First-principles data

Calculations on LiCoF4 in P2_1/c (+2% strain applied along the [100] axis) with RPBE (remark: not the ground state) yield a net magnetization of 0.7 μB/atom.
With DFT-PBE, we obtain for Ta2NbN3 in P-6m2 (uniaxial strain ∥ [1-100]: +1.6%, transverse dimensions constant) a density of states within about 0.2 eV of the Fermi energy of 0.054 states/eV per atom, an energy difference ΔE with respect to the unstrained lattice of 5.174 meV/atom and an axial stress under uniaxial loading (tensile positive) of 9.370 GPa.
Calculations on Mg5ZnS5Se in P2 with DFT (LDA) (remark: doubtful) yield a conduction-band effective mass of 0.21 mₑ.
Calculations on LiPTeO6 in Imma with AM05 yield a computed band gap of 2.0 eV.
With HSE03, we obtain for HfTaTi2O8 in Cmmm a net magnetization of 0.1 μB/atom.
With PW91, we obtain for CoNiSi in F-43m a net magnetization of 0.4 μB/atom.
With PBE+U, we obtain for Cs2KMnF6 in I4/mmm a net magnetization of 0.4 μB/atom.
With DFT-r2SCAN, we obtain for elpasolite Cs2LiYCl6 in Fm-3m (remark: without LO-TO splitting) an ω_max(Γ) of 281 cm⁻¹.